[r2SCAN meta-GGA] Ga6N2P3As (P3m1): formation energy = -0.3 eV per atom
[PBEsol+D3(BJ)] monoclinic AlGaPBi (Cc, No. 9): formation energy = -0.1 eV per atom
[rev-vdW-DF2] Ca2CuB (R3m) (remark: doubtful: it includes the strain energy of another functional's geometry): formation energy = 0.0 eV per atom
[DFT (PBEsol)] hexagonal YAlGe (P6̄2m, No. 189): formation energy = -0.6 eV per atom
[PET-MAD-S 1.6 (machine-learned potential)] tetragonal MgSnN₂ (I4̄2d, No. 122): formation energy = -0.5 eV per atom
[AM05] Ni2GaSi (P63/mmc) (remark: doubtful: it includes the strain energy of another functional's geometry): formation energy = -0.4 eV per atom
[r2SCAN+SOC] TaPdGe2 (P4/nmm): formation energy = -0.2 eV per atom
[RPA@PBEsol] cubic NiCo₃ (Pm3̄m, No. 221) (remark: doubtful: it includes the strain energy of another functional's geometry): formation energy = 0.0 eV per atom
[r2SCAN+D3(BJ)] LiAl2BiO6 (R3): formation energy = -2.3 eV per atom
[DFT-LDA] tetragonal MgCdS₂ (I4̄2d, No. 122): formation energy = -1.1 eV per atom
[r2SCAN meta-GGA] hexagonal TaCuNi (P6₃/mmc, No. 194): formation energy = -0.1 eV per atom
[DFT (PBEsol)] orthorhombic YAgS₂ (Pmm2, No. 25): formation energy = -1.3 eV per atom
[r2SCAN meta-GGA] monoclinic Sr₂BaPbTe₄ (P2/m, No. 10): formation energy = -1.7 eV per atom
[DFT-LDA] Sc2Zr2Si3GeAs4 (Fmm2) (remark: doubtful: it includes the strain energy of another functional's geometry): formation energy = -0.7 eV per atom
[r2SCAN meta-GGA] tetragonal La₃Ni₂Au (P4/mmm, No. 123): formation energy = -0.4 eV per atom
[PET-OMat-S (machine-learned potential)] rhombohedral La₆FeRuBi₂ (R3m, No. 160): formation energy = -0.5 eV per atom